Calculated properties

When Al_Zn in magnesium zinc selenide (MgZn2Se3) (space group Cc) (Wyckoff site 4a, (x, y, z) = (0.0, 0.42, 0.0), atomic chemical potentials minimizing the defect formation energy) is calculated with r2SCAN with HSE06 band edges, the midgap formation energy is -0.38 eV.

We ran r2SCAN with HSE06 band edges on F_S in Tb2S3 (terbium(III) sulfide) (space group Pnma) (4c site (0.27, 0.25, 0.2), most favorable growth conditions for this defect) and found that its formation energy at the VBM for charge state +1 is -1.16 eV and its formation energy at the VBM for charge state 0 is 0.14 eV.